First-principles data

NiCoSi2 (P4/mmm, No. 123), fixed CoPtSi2 cell by r²SCAN -> electronic DOS in a window of about ±0.2 eV centered on the Fermi energy 0.357 states/eV per atom, average electron speed at the Fermi level 4.886 10⁵ m/s, spin polarisation near the Fermi level -16.48 %, largest local magnetic moment (spin contribution) 0.970 Bohr magnetons
PtTaSe2Te2 (P2/m, No. 10) by optB88-vdW (remark: doubtful: the average over energy may be far from the value at the Fermi level itself, and can even change the other way) -> electronic DOS in a window of about ±0.2 eV centered on the Fermi energy 0.631 states/eV per atom
SnRuSr2O6 (C2/m, No. 12), +3% axial strain along [001] at fixed cross-section by GGA-PBE -> electronic DOS in a window of about ±0.2 eV centered on the Fermi energy 0.505 states/eV per atom, spin polarisation near the Fermi level -99.79 %, largest local magnetic moment (spin contribution) 1.404 Bohr magnetons, axial stress under uniaxial loading (tensile positive) 7.391 GPa
CuGeSeTe (P4/mmm, No. 123) by LDA -> electronic DOS in a window of about ±0.2 eV centered on the Fermi energy 0.482 states/eV per atom, average electron speed at the Fermi level 6.073 10⁵ m/s